formula	space group	theory	remark	residual resistivity per at.% of excess Re (dilute limit, with Re on Al's site as the compensating defect, at the 8f Al site) [μΩ cm]
Al6Re	No. 63	r²SCAN + defect scattering theory	not checked against measurements; this defect holds the excess only above a site fraction of about 4e-09 at 400 °C; only the initial slope, as a whole at.% may add far less	97.4